Task: estimate the r2SCAN result for BaAl<sub>2</sub>O(BO<sub>3</sub>)<sub>2</sub> (space group R32).
Answer: G-modulus 29 GPa and modulus of elasticity 80 GPa

Q: What does r2SCAN+U give for Ba<sub>2</sub>Ca<sub>2</sub>LaFe<sub>5</sub>O<sub>13</sub> (space group Ima2)?
A: The formation energy is -2.51 eV/atom.

Task: estimate the r2SCAN result for the (310) surface plane of Sc-Cu-Al compound ScCuAl<sub>2</sub> (space group Fm-3m).
Answer: electron work function 3.75 eV

Q: What does the study of a defect (r2SCAN, along one configuration coordinate) give for germanium at the arsenic position (GeAs) in MgBeSi<sub>2</sub>As<sub>4</sub> (space group I-4)?
A: The Huang-Rhys factor of the defect is 8.3 and the room-temperature linewidth of the acceptor emission band is 0.30 eV.

Q: What does r2SCAN give for Nb<sub>2</sub>Fe<sub>3</sub>Si (niobium iron silicide) (space group P6<sub>3</sub>/mmc)?
A: The net spin moment is 0.00 μ_B/atom.

Task: estimate the r2SCAN result for LaTa<sub>6</sub>Mo<sub>2</sub>C<sub>8</sub> (lanthanum tantalum molybdenum carbide) (space group P-1).
Answer: formation energy -0.29 eV/atom

Q: What does r2SCAN+rVV10 give for Zn3Ga2Ge3As8 (space group P-4)?
A: The net spin moment is 0.00 μ_B/atom.

Task: estimate the the study of doping limits (r2SCAN+rVV10, against HSE06's band edges) result for GaAl<sub>3</sub>Te<sub>5</sub> (gallium aluminum telluride) (space group R32).
Answer: p-type Fermi level limit above E<sub>v</sub> 0.34 eV, E<sub>CBM</sub> − E<sub>pin</sub> for n-type doping 1.27 eV and lesser of the p-type doping limit above E<sub>V</sub> and the n-type doping limit below E<sub>C</sub> 0.34 eV